Computed values

A surface Zn atom (bonded to 3 O, and to O of the adsorbate; level with the adsorbate-free surface's top heavy atom; Zn-O 1.93 to 2.07 Å, Zn-adsorbate O 1.94 Å) beside reacted HCOOH (split into CHO2 (on Zn) and H (on O)) on pristine wurtzite ZnO(10-10) (coverage 0.75 per nm²) was studied in HSE06 ΔSCF on r²SCAN+rVV10 geometries (remark: other products may be lower), where its core-level Zn 2p3/2 binding-energy shift (relative to the substrate's own line) equals 0.67 eV.